Computed values

Formula & Symmetry & Case & Theory & Remark & Surface energy σ [J/m^2] & experimental value \\
\hline
(010) CdMg5 surface & C2/m & 9.5 Å thick film & DFT-PBE & - & 0.7 & - \\
(101) Ta2Si surface & I4/mcm & 9.8 Å thick film & DFT-PBE & - & 2.6 & - \\
(111) Cu3Au-type Au3Pd surface & - & 7.1 Å thick film & PET-OMAD-S (machine-learned potential) & - & 1.2 & - \\
(010) Mo2Ti surface & P2_1/m & 11.0 Å thick film & PET-OMat-S (machine-learned potential) & - & 2.4 & - \\
(10-10) Sn2CdTe3 surface & P-3m1 & 11.6 Å thick film & WC & - & 0.5 & - \\
CoMn & Pm-3m & (110) surface, 4.0 Å film & MACE-MPA-0 (machine-learned potential) & - & 2.0 & - \\
(010) VRuO4 surface & Cmmm & 6.6 Å thick film & DFT-PBEsol & - & 0.7 & - \\
Rh2CdPb3 & Fmm2 & (110) surface, 5.0 Å film & MACE-MPA-0 (machine-learned potential) & - & 0.6 & - \\
(100) InNi2Ti2 surface & P4_2/mnm & 6.8 Å thick film & DFT-PBEsol & - & 2.2 & - \\
millerite (NiS) & - & (11-20) slab, 14.1 Å thick film & DFT-r2SCAN & - & 0.7 & - \\
(100) α-PbO2-type TiO2 surface & - & 9.0 Å thick film & DFT (LDA) & - & 1.6 & TiO2 (rutile, P42/mnm): mean surface energy 2.2 J/m² (anhydrous surface) \\
(010) ordered Hf0.5Ti0.5Se2 surface & Pc & 6.5 Å thick film & WC & doubtful: it includes the strain energy of another functional's geometry & 0.4 & - \\
(10-10) Al3Cu2 surface & P-3m1 & 10.8 Å thick film & PET-MAD-S 1.6 (machine-learned potential) & - & 1.7 & - \\
(110) Co3Ru2Si5 surface & P4/mmm & 6.1 Å thick film & DFT-PBE & doubtful: it includes the strain energy of another functional's geometry & 1.2 & - \\
Si2CGe & Cm & (010) surface, 8.5 Å film & PET-MAD-S 1.6 (machine-learned potential) & - & 1.1 & - \\
(010) W2NbTaO8 surface & Cmmm & 7.0 Å thick film & DFT-PBE & doubtful: it includes the strain energy of another functional's geometry & 1.0 & - \\
HfTaC2 & P4/mmm & (110) surface, 4.5 Å film & DFT (LDA) & doubtful: it includes the strain energy of another functional's geometry & 2.2 & - \\
(001) rutile OsO2 surface & - & 9.6 Å thick film & MACE-MPA-0 (machine-learned potential) & - & 2.0 & - \\
NbGeSb & P4/nmm & (100) surface, 5.5 Å film & DFT-PBE & doubtful: it includes the strain energy of another functional's geometry & 1.5 & - \\
(111) AuCu3-type In3Sc surface & Pm-3m & 7.7 Å thick film & PW91 & doubtful: it includes the strain energy of another functional's geometry & 0.6 & - \\
(100) TiHfGe2Si2 surface & C2 & 8.7 Å thick film & revPBE & doubtful: it includes the strain energy of another functional's geometry & 1.4 & - \\
(010) ordered Mo0.75W0.25Si2 surface & Immm & 11.8 Å thick film & PET-OMAD-S (machine-learned potential) & - & 2.4 & - \\
(001) rock-salt TiC surface & Fm-3m & 12.9 Å thick film & DFT (LDA) & doubtful: it includes the strain energy of another functional's geometry & 2.1 & TiC (Fm-3m): mean surface energy 1.19 J/m² (polycrystal) \\
(100) tetragonal CsO2 surface & - & 11.2 Å thick film & DFT-r2SCAN & doubtful: it includes the strain energy of another functional's geometry & 0.2 & - \\